{"formula": "monoclinic sodium azide", "xc": "DFT (PBEsol)", "ε_∞ (isotropic average)": 2.363, "polarization-averaged long-wavelength refractive index": 1.537, "measured": "NaN3 (R-3m): electronic permittivity 2.2, refractive index 1.38 (in the basal plane)"}
{"formula": "SrCaGe2Se4", "sg": "P2/m, monoclinic", "xc": "DFT (PBEsol)", "remark": "doubtful", "ε_∞ (isotropic average)": 10.57, "polarization-averaged long-wavelength refractive index": 3.251}
{"formula": "Y2InCu3O6", "sg": "C2/m, monoclinic", "xc": "DFT (r2SCAN)", "ε_∞ (isotropic average)": 4.766, "polarization-averaged long-wavelength refractive index": 2.183}
{"formula": "BaSrAsBr", "sg": "R3m", "xc": "DFT (r2SCAN)", "ε_∞ (isotropic average)": 5.220, "polarization-averaged long-wavelength refractive index": 2.285}